{"compound": "TiN(111) bearing a full monolayer of O on the next N sites, one third of them capped with H, vs. amorphous SiO2 at 4.1 OH/nm²", "system": "initial uptake of dichlorobis(cyclopentadienyl)hafnium with no inhibitor, under 10 Pa of precursor", "method": "transition-state theory on r2SCAN+rVV10 (no better than guessing on published processes)", "remark": "this method missed its lab check on sticking probabilities; first steps on ideal surfaces, not a film's selectivity; one patch of a glass that a learned potential made; the limits are for a further step that takes 1 s or no time; the reference surface relaxed to a lower form; the slab has a lower form; this approach missed its lab check on selectivity; uptake on SiO2 may be too low; uptake on oxidised TiN may be too low", "lower limit of log10(uptake rate on oxidized TiN / uptake rate on SiO2) at 150 °C": -11.9, "upper limit of log10 of the uptake rate on oxidised TiN over that on SiO2 at 150 °C": -9.8}